Computed values

Within the study of a defect in HSE06 (in r2SCAN's lattice), Ga on Mg's site in MgScReN4 (Imma) is found to have a Ga's donor level below the conduction-band bottom, by HSE06 of 0.15 eV, a defect's acceptor level by HSE06, above the valence-band top of 2.65 eV and a defect's deepest level by HSE06, from the nearer band edge of 0.15 eV.